Crystal & Space group & Method & Remark & E$_{form}$ [eV/atom] \\
\hline
tetragonal Zr$_{4}$TaN$_{4}$ & I4/m & BEEF-vdW & - & -1.44 \\
tetragonal Hf$_{4}$MoN$_{4}$ & I4/m & r2SCAN meta-GGA & - & -1.57 \\
tetragonal LaAgN & P4/nmm & mBEEF & - & -0.76 \\
orthorhombic Cr$_{5}$Ru$_{3}$ & Cmmm & MACE-MPA-0 (machine-learned potential) & - & 0.19 \\
triclinic C$_{2}$H$_{7}$N$_{3}$Se$_{2}$ & P$\bar{1}$ & rVV10 & - & 0.01 \\
rhombohedral BiGe$_{6}$As & R3m & r2SCAN+rVV10 & doubtful: it includes the strain energy of another functional's geometry & 0.37 \\
monoclinic Zr$_{6}$P$_{3}$Se$_{4}$S$_{2}$ & C2/m & PET-OMat-S (machine-learned potential) & doubtful: it includes the strain energy of another functional's geometry & -1.42 \\
cubic MgYCu$_{4}$ & F$\bar{4}$3m & r2SCAN meta-GGA & - & -0.23 \\
orthorhombic NbV$_{5}$C$_{2}$As$_{2}$ & Amm2 & GGA-PBEsol & - & -0.58 \\
tetragonal U$_{2}$RhCd$_{8}$ & P4/mmm & GGA-PBEsol & - & 0.22 \\
Ti3WC2N2 & R-3m & N12 & - & -1.06 \\
trigonal Sr$_{3}$Ga$_{3}$Ge$_{2}$TaO$_{14}$ & P321 & r2SCAN+D3(BJ) & - & -2.63 \\
MgCd3SeTe3 & R3m & r2SCAN meta-GGA & - & -0.75 \\
AgCu3Sn3 & I4mm & GGA-PBEsol & - & 0.07 \\
hexagonal ZrAuSn & P6$_{3}$mc & SCAN+rVV10 & doubtful: it includes the strain energy of another functional's geometry & -0.65 \\
monoclinic Sn$_{2}$CdHgSe$_{4}$ & P2/m & GGA-PBEsol & - & -0.33 \\
orthorhombic MgHg$_{2}$Zn$_{2}$Te$_{5}$ & C222$_{1}$ & r2SCAN meta-GGA & - & -0.50 \\
orthorhombic WNb$_{2}$MoAs$_{4}$ & Pmm2 & r2SCAN meta-GGA & - & -0.44 \\
HfW2CrN2 & P4mm & RPA@r2SCAN & - & -0.60 \\
tetragonal Sc$_{4}$ZrN$_{5}$ & I4/m & r2SCAN meta-GGA & - & -2.19 \\
orthorhombic NaIn$_{2}$I$_{3}$ & Immm & SevenNet-0 (machine-learned potential) & - & -0.85 \\
trigonal Sr$_{3}$Bi$_{2}$ & P$\bar{3}$m1 & MS1 & doubtful: it includes the strain energy of another functional's geometry & -0.92 \\
Ca2Ir4ZnSi3 & P-4m2 & PET-OMAD-S (machine-learned potential) & - & -0.80 \\
monoclinic Ta$_{2}$Mn$_{4}$FeIr & Pm & r2SCAN meta-GGA & not the ground state; doubtful & -0.10 \\
monoclinic Ta$_{2}$Mo$_{3}$ & C2/m & rev-vdW-DF2 & - & -0.10 \\
tetragonal Ru$_{2}$CuAl$_{2}$Ga & I4/mmm & PET-OMat-S (machine-learned potential) & - & -0.46 \\
monoclinic AlPSe & P2$_{1}$/m & MACE-MPA-0+D3(BJ) (machine-learned potential) & - & -0.47 \\
CuNiO2 & R-3m & r2SCAN meta-GGA & - & -0.96 \\
NiCuIn2 & P-6m2 & HSE06 hybrid DFT & - & 0.08 \\
cubic PtFe$_{15}$ & Pm$\bar{3}$m & AM05 & doubtful: it includes the strain energy of another functional's geometry & -0.01 \\
SrVB4 & P6/mmm & RPA@r2SCAN & - & -0.32 \\
W3CrO12 & I4mm & HSE06 hybrid DFT & doubtful: it includes the strain energy of another functional's geometry & -1.78 \\